Calculated properties

formula; system; functional; remark; precursor-state adsorption energy before reaction (negative = bound) [eV]; net reaction energy including product desorption, from separated reactants to separated products [eV]; energy of reaction from isolated reactants to adsorbed products, before any product desorbs [eV]; desorption energy of the gas-phase product [eV]
hydrogen-passivated germanium (001) surface with 2×1 periodicity; "reaction GaCl3(g) + H* → GaCl2* + HCl(g) (exchange with a surface group; the two bonds swap partners) at a surface Sn atom next to Ge, 2.56 nm² cell"; rev-vdW-DF2//r2SCAN+rVV10; not checked against measurements; -0.81; -0.19; -0.45; 0.26